Simulation summary

r²SCAN run on NaAuBaTeSe (space group P2) finished: mean electronic relative permittivity = 5.374, long-wavelength refractive index (mean over directions) = 2.318